First-principles data

V2Co3Ru in #65 | r²SCAN | V 3d electron count per atom (filled states) 4.0 | centre of gravity of the occupied V 3d states with respect to the Fermi energy -2.23 eV | Co 3d electron count per atom (filled states) 7.7 | centre of gravity of the occupied Co 3d states with respect to the Fermi energy -2.61 eV | Ru 4d electron count per atom (filled states) 7.4 | centre of gravity of the occupied Ru 4d states with respect to the Fermi energy -3.35 eV
CaNi(SO4)2 in #12 | r²SCAN+U | Ni 3d electron count per atom (filled states) 8.2 | band center ε_3d − E_VBM of occupied Ni states -2.37 eV | S 3p electron count per atom (filled states) 1.2 | band center ε_3p − E_VBM of occupied S states -6.41 eV | O 2p electron count per atom (filled states) 5.0 | band center ε_2p − E_VBM of occupied O states -3.19 eV
La2ScPt4Al3 in #115 | r²SCAN | La 5d electron count per atom (filled states) 2.1 | centre of gravity of the occupied La 5d states with respect to the Fermi energy -2.57 eV | La 4f electron count per atom (filled states) 0.2 | centre of gravity of the occupied La 4f states with respect to the Fermi energy -2.23 eV | Sc 3d electron count per atom (filled states) 1.8 | centre of gravity of the occupied Sc 3d states with respect to the Fermi energy -2.47 eV
LaRe4GeSi in #38 | r²SCAN | Ge 4s electron count per atom (filled states) 1.3 | centre of gravity of the occupied Ge 4s states with respect to the Fermi energy -9.01 eV | Ge 4p electron count per atom (filled states) 3.0 | centre of gravity of the occupied Ge 4p states with respect to the Fermi energy -3.18 eV | Si 3p electron count per atom (filled states) 2.9 | centre of gravity of the occupied Si 3p states with respect to the Fermi energy -3.36 eV
CaY2Pd3Al3 in Amm2 | r²SCAN | Y 4d electron count per atom (filled states) 2.0 | centre of gravity of the occupied Y 4d states with respect to the Fermi energy -2.36 eV | Pd 4d electron count per atom (filled states) 9.3 | centre of gravity of the occupied Pd 4d states with respect to the Fermi energy -3.62 eV | Al 3p electron count per atom (filled states) 2.3 | centre of gravity of the occupied Al 3p states with respect to the Fermi energy -2.53 eV
Ta4GeSi in P4/mcc | r²SCAN | Si 3p electron count per atom (filled states) 2.9 | centre of gravity of the occupied Si 3p states with respect to the Fermi energy -4.64 eV
Ca5Pd4 in Pnma | r²SCAN | Pd 4d electron count per atom (filled states) 9.7 | centre of gravity of the occupied Pd 4d states with respect to the Fermi energy -2.77 eV
C13H13Br3O3 in #2 | r²SCAN+rVV10 | Br 4p electron count per atom (filled states) 5.0 | band center ε_4p − E_VBM of occupied Br states -1.93 eV
CaLa2As2 in #127 | r²SCAN+rVV10 | La 5d electron count per atom (filled states) 2.2 | La 4f electron count per atom (filled states) 0.2 | centre of gravity of the occupied La 4f states with respect to the Fermi energy -1.87 eV | As 4s electron count per atom (filled states) 1.5 | centre of gravity of the occupied As 4s states with respect to the Fermi energy -10.56 eV | As 4p electron count per atom (filled states) 4.0
C17H13NO2 in #4 | r²SCAN+rVV10 | C 2p electron count per atom (filled states) 2.8 | band center ε_2p − E_VBM of occupied C states -4.94 eV | H 1s electron count per atom (filled states) 0.7 | band center ε_1s − E_VBM of occupied H states -5.44 eV | O 2p electron count per atom (filled states) 4.4 | band center ε_2p − E_VBM of occupied O states -3.83 eV
RbZnSbTe3 in #63 | r²SCAN+rVV10 | Rb 4p electron count per atom (filled states) 6.0 | centre of gravity of the occupied Rb 4p states with respect to the Fermi energy -11.57 eV | Zn 3d electron count per atom (filled states) 10 | centre of gravity of the occupied Zn 3d states with respect to the Fermi energy -7.15 eV | Sb 5s electron count per atom (filled states) 1.9 | centre of gravity of the occupied Sb 5s states with respect to the Fermi energy -8.83 eV
WPd6Ag in #123 | r²SCAN | W 5d electron count per atom (filled states) 4.6 | centre of gravity of the occupied W 5d states with respect to the Fermi energy -3.58 eV | Pd 4d electron count per atom (filled states) 9.3 | centre of gravity of the occupied Pd 4d states with respect to the Fermi energy -3.01 eV | Ag 4d electron count per atom (filled states) 9.8 | centre of gravity of the occupied Ag 4d states with respect to the Fermi energy -4.22 eV
CsRb2Na3I6 in C2/m | r²SCAN+rVV10 | Cs 5p electron count per atom (filled states) 6.0 | band center ε_5p − E_VBM of occupied Cs states -7.05 eV | Rb 4p electron count per atom (filled states) 6.0 | band center ε_4p − E_VBM of occupied Rb states -9.66 eV | I 5p electron count per atom (filled states) 5.7 | band center ε_5p − E_VBM of occupied I states -0.69 eV
Fe2PdO in #46 | r²SCAN | Fe 3d electron count per atom (filled states) 6.4 | centre of gravity of the occupied Fe 3d states with respect to the Fermi energy -3.36 eV | Pd 4d electron count per atom (filled states) 9.4 | centre of gravity of the occupied Pd 4d states with respect to the Fermi energy -2.89 eV | O 2p electron count per atom (filled states) 5.1 | centre of gravity of the occupied O 2p states with respect to the Fermi energy -5.69 eV
Ca5Rh2Au in I4/mcm | r²SCAN | Rh 4d electron count per atom (filled states) 9.0 | centre of gravity of the occupied Rh 4d states with respect to the Fermi energy -1.80 eV | Au 5d electron count per atom (filled states) 9.9 | centre of gravity of the occupied Au 5d states with respect to the Fermi energy -4.71 eV
CsNaFeO3 in #63 | r²SCAN+U | Cs 5p electron count per atom (filled states) 5.9 | band center ε_5p − E_VBM of occupied Cs states -7.32 eV | Fe 3d electron count per atom (filled states) 5.7 | band center ε_3d − E_VBM of occupied Fe states -5.11 eV | O 2p electron count per atom (filled states) 5.1 | band center ε_2p − E_VBM of occupied O states -2.48 eV
C12H10CdCl2N2O6 in #14 | r²SCAN+rVV10 | N 2p electron count per atom (filled states) 3.6 | band center ε_2p − E_VBM of occupied N states -3.98 eV | H 1s electron count per atom (filled states) 0.6 | band center ε_1s − E_VBM of occupied H states -6.02 eV | Cd 4d electron count per atom (filled states) 10 | band center ε_4d − E_VBM of occupied Cd states -5.89 eV
Sc2Cu2Sn in #65 | r²SCAN | Sc 3d electron count per atom (filled states) 1.9 | centre of gravity of the occupied Sc 3d states with respect to the Fermi energy -2.02 eV | Cu 3d electron count per atom (filled states) 9.7 | centre of gravity of the occupied Cu 3d states with respect to the Fermi energy -3.54 eV | Sn 5s electron count per atom (filled states) 1.5 | centre of gravity of the occupied Sn 5s states with respect to the Fermi energy -7.80 eV
AgHg4F10 in C2/m | r²SCAN | Ag 4d electron count per atom (filled states) 9.3 | band center ε_4d − E_VBM of occupied Ag states -2.17 eV | Hg 5d electron count per atom (filled states) 9.9 | band center ε_5d − E_VBM of occupied Hg states -4.05 eV | F 2p electron count per atom (filled states) 5.7 | band center ε_2p − E_VBM of occupied F states -2.94 eV
Y12Pd5In in #71 | r²SCAN | Y 4d electron count per atom (filled states) 2.0 | centre of gravity of the occupied Y 4d states with respect to the Fermi energy -1.55 eV | Pd 4d electron count per atom (filled states) 9.2 | centre of gravity of the occupied Pd 4d states with respect to the Fermi energy -3.67 eV | In 5s electron count per atom (filled states) 1.2 | centre of gravity of the occupied In 5s states with respect to the Fermi energy -5.67 eV
As3SI7 in #8 | r²SCAN+rVV10 | As 4s electron count per atom (filled states) 1.9 | band center ε_4s − E_VBM of occupied As states -10.09 eV | As 4p electron count per atom (filled states) 2.7 | S 3p electron count per atom (filled states) 4.4 | band center ε_3p − E_VBM of occupied S states -2.84 eV | I 5p electron count per atom (filled states) 5.1
LaCu9Zn2 in #141 | r²SCAN | La 5d electron count per atom (filled states) 2.5 | centre of gravity of the occupied La 5d states with respect to the Fermi energy -2.65 eV | La 4f electron count per atom (filled states) 0.2 | centre of gravity of the occupied La 4f states with respect to the Fermi energy -2.26 eV | Cu 3d electron count per atom (filled states) 9.8 | centre of gravity of the occupied Cu 3d states with respect to the Fermi energy -3.11 eV
Sc7Sn3N2 in #65 | r²SCAN | N 2p electron count per atom (filled states) 4.2 | centre of gravity of the occupied N 2p states with respect to the Fermi energy -4.64 eV
In5Se5Cl in P21/m | r²SCAN+rVV10 | In 5s electron count per atom (filled states) 1.2 | band center ε_5s − E_VBM of occupied In states -4.77 eV | In 5p electron count per atom (filled states) 1.5 | Se 4p electron count per atom (filled states) 4.5 | band center ε_4p − E_VBM of occupied Se states -2.63 eV | Cl 3p electron count per atom (filled states) 5.4